Calculated properties

## hexagonal manganese monoantimonide (10-10), 10.6-Å-thick slab
DFT (PBEsol) results
near-Fermi-level density of states (DOS, window half-width ≈ 0.2 eV): 0.558 states/eV per atom
spin polarization near the Fermi level: 5.77 %
max. atomic spin moment m_s: 3.371 Bohr magnetons

## AgNaO (110) in F-43m, no. 216, 8.1-Å-thick slab
HSEsol results
theoretical minimum direct energy gap: 1.053 eV

## Al8TaTi3 in Cm, no. 8
DFT (PBEsol) results
cell length a: 7.794 Å
b-axis lattice constant: 7.944 Å
lattice parameter c: 6.360 Å
ρ_calc: 4.788 g/cm³
mean NN distance: 2.706 Å
∠(a, c) of the conventional cell: 107.8 °

## beta-molybdenum monoboride, neutral missing Mo atom (v_Mo), supercell size: 28 atoms
DFT-LDA results
near-Fermi-level density of states (DOS, window half-width ≈ 0.4 eV): 0.406 states/eV per atom